Calculated properties

Crystal; Symmetry; System; Theory; WF [eV]
trigonal WAlSi; P3₂12, no. 153; (2-1-11)-oriented surface; r²SCAN; 4.56
tetragonal Ta₃Te; P4/nmm, no. 129; (001)-oriented surface; rev-vdW-DF2; 4.15
NiAuBi2; P-3m1; (01-11) surface, no spin; r²SCAN; 4.40
Ni2GeSi; P21/m; (111) surface, no spin; r2SCAN+rVV10; 4.73
Ti4ZnBi2; I4/mcm; (110) surface; r2SCAN+rVV10; 4.72
orthorhombic TmCoGe₂; Cmcm, no. 63; (001)-oriented surface, nonmagnetic calculation; r²SCAN; 4.27
monoclinic BaMg₆Si₂; C2/m, no. 12; (100)-oriented surface; r²SCAN; 1.93
orthorhombic Mg₂Cu; Fddd, no. 70; (100)-oriented surface; r²SCAN; 3.84
Ti5FeSb2; I4/mcm; (110) surface; r²SCAN; 4.09
orthorhombic FeCo₅; Cmmm, no. 65; (131)-oriented surface; r²SCAN; 5.06
hexagonal ThAl₃; P6₃/mmc, no. 194; (30-31)-oriented surface; r²SCAN; 3.69
tetragonal Pd₄Pt₄Cd; I4/mmm, no. 139; (211)-oriented surface; r²SCAN; 4.92
tetragonal TbNi₂Sb₂; P4/nmm, no. 129; (112)-oriented surface, nonmagnetic calculation; r²SCAN; 4.20
monoclinic Au₂InAl; P2₁/m, no. 11; (012)-oriented surface; r²SCAN; 4.37
tetragonal RbAu₂Bi₄; P4₂/mnm, no. 136; (101)-oriented surface; r2SCAN+rVV10; 3.34
TaCu; P4/nmm; (103) surface; r2SCAN+rVV10; 4.51